First-principles data

compound & space group & theory & remark & mixing energy relative to PbO and MgO in the P4/nmm structure [meV atom⁻¹] \\
\hline
Mg3PbO4 & I4mm & DFT (LDA) & doubtful: the cell and its end members may not have kept one structure & 26.39 \\